At the optB88-vdW level, TiTa2Ge3Si3 in C2 (remark: doubtful: it includes the strain energy of another functional's geometry) shows a formation energy of -0.26 eV per atom.
According to r2SCAN, Hf(In) in rock salt indium(II) telluride (sublattice concentration 1/16) has a substitution energy of -0.72 eV.
At the HISS level, the (001) surface of CoNi2 in Immm (14.7 Å film) (remark: doubtful: the cells may be in different spin or electronic states, so their differences needn't come from the stated change) shows a density of states within about 0.2 eV of the Fermi level of 0.282 states/eV per atom, a spin polarisation near the Fermi level of -18.41 % and a largest spin moment on one atom of 2.225 μB.
According to MACE-MPA-0 (machine-learned potential), Sc5IrIn4 in P4/mmm has a lowest optical phonon at the zone centre (negative if imaginary) of 42.12 cm⁻¹.